Calculated properties

Crystal, Space group, Theory, Calculated energy band gap [eV]
WO(SO4)2, "P21/c, No. 14", hybrid DFT (HSE06), 5.46
Li3AgU2Te6 (lithium silver uranium telluride), "C2/m, No. 12", hybrid DFT (HSE06), 1.29
Ba3Y2O6, Pbam, DFT (r2SCAN), 3.04
MgZrPt2Bi2, I-42d, hybrid DFT (HSE06), 0.00
C10H10Cl2N6O, "P-1, No. 2", hybrid DFT (HSE06), 4.46
C8H7CoNO5, P-1, r²SCAN+rVV10, 1.85
KFeUSe3, Cmcm, hybrid DFT (HSE06), 0.00
BiInIrO6 (bismuth indium iridium oxide), "P-31c, No. 163", hybrid DFT (HSE06), 0.66
Rb2TeS4, "C2/m, No. 12", hybrid DFT (HSE06), 2.36
BaBi4O6Br2, "I4/mmm, No. 139", hybrid DFT (HSE06), 0.14
CrMnFeAs (chromium manganese iron arsenide), "F-43m, No. 216", DFT (r2SCAN), 0.00
Sr3VSi2O8, "P-3m1, No. 164", r²SCAN+U, 2.80